formula; space group; system; theory; result
BaCu3O4; Cmmm; +3% biaxial strain in the (001) plane, other dimensions held; LDA; "mean distance to the nearest neighbour 2.038 Å; shortest distance from O to its first shell of neighbours 1.915 Å; longest distance from O to its first shell of neighbours 1.990 Å"
PdNi9Al2; P4/mmm; -3% biaxial strain in the (001) plane, other dimensions held; PBE; "mean distance to the nearest neighbour 2.469 Å; shortest distance from Al to its first shell of neighbours 2.469 Å; longest distance from Al to its first shell of neighbours 2.477 Å"
SrInBi; P6_3/mmc; on the lattice of SrAgBi; PBE; "mean distance to the nearest neighbour 3.104 Å; mean distance from the In site to its 3 nearest neighbours 2.856 Å"
C (carbon); -; nanosheet, -3% biaxial strain in its plane; PBEsol; "mean distance to the nearest neighbour 1.378 Å; height between the outermost atoms 0.000 Å; shortest distance from C to its first shell of neighbours 1.378 Å; longest distance from C to its first shell of neighbours 1.378 Å"
PbSiS3; R3c; +2% uniaxial strain along [0001], other dimensions held; PBEsol; "mean distance to the nearest neighbour 2.218 Å; shortest distance from S to its first shell of neighbours 2.048 Å; longest distance from S to its first shell of neighbours 2.048 Å"
KLaTi2O6; P4/mmm; on the lattice of KLaHf2O6; PBE; "mean distance to the nearest neighbour 2.228 Å; mean distance from the Ti site to its 6 nearest neighbours 2.077 Å"
Ga2AlN3; Immm; -3% uniaxial strain along [100], other dimensions held; PBEsol; "mean distance to the nearest neighbour 2.036 Å; shortest distance from N to its first shell of neighbours 2.017 Å; longest distance from N to its first shell of neighbours 2.088 Å"
Sr2AlNbO6 (strontium aluminum niobate); P4/mmm; on the lattice of Sr2RuNbO6; PBE; "mean distance to the nearest neighbour 2.129 Å; mean distance from the Al site to its 6 nearest neighbours 2.011 Å"
MoNbS4; P-6m2; on the lattice of MoReS4; PBE+D3(BJ); "mean distance to the nearest neighbour 2.413 Å; mean distance from the Nb site to its 6 nearest neighbours 2.431 Å"
LuVAg; Fmm2; on the lattice of LuVCd; PBEsol; "mean distance to the nearest neighbour 2.897 Å; mean distance from the Ag site to its 14 nearest neighbours 3.173 Å"
MgV2O4; Imma; +4.5% shear strain between [100] and [001]; PBE; "mean distance to the nearest neighbour 1.939 Å; shortest distance from V to its first shell of neighbours 1.872 Å; longest distance from V to its first shell of neighbours 2.062 Å"
Hf4CAs4; I4/mmm; on the lattice of Hf4CP4; PBEsol; "mean distance to the nearest neighbour 2.409 Å; mean distance from the As site to its first shell of neighbours 2.648 Å"
LaCrGe3; P6_3/mmc; +3% biaxial strain in the (11-20) plane, other dimensions held; PBE; "mean distance to the nearest neighbour 2.673 Å; shortest distance from Ge to its first shell of neighbours 2.555 Å; longest distance from Ge to its first shell of neighbours 2.694 Å"
In2AlAs3; P3m1; on the lattice of In2AlSb3; PBE; "mean distance to the nearest neighbour 2.752 Å; mean distance from the As site to its 4 nearest neighbours 2.806 Å"
PbSiGe; Cm; on the lattice of SnSiGe; PBE; "mean distance to the nearest neighbour 2.476 Å; mean distance from the Pb site to its 4 nearest neighbours 2.739 Å"
PbZrBr6; -; nanosheet, -3% biaxial strain in its plane; r2SCAN; "mean distance to the nearest neighbour 2.684 Å; height between the outermost atoms 3.136 Å; shortest distance from Pb to its first shell of neighbours 2.992 Å; longest distance from Pb to its first shell of neighbours 2.992 Å"